DFT results

MgSc₂In (Cmcm, #63)
functional: r2SCAN meta-GGA
lattice parameter along the a axis: 6.744 Å
length of lattice vector b: 10.43 Å
c: 5.096 Å

MgMn₂O₈, Re_Mn center in a sheet, site fraction 1/6
functional: r2SCAN meta-GGA
lattice parameter along the a axis: 5.552 Å
separation of the outermost nuclei along the surface normal: 6.761 Å
mean distance between the dopant and its 4 nearest neighbours: 1.725 Å
ΔA_atom/A_atom: 1.424 %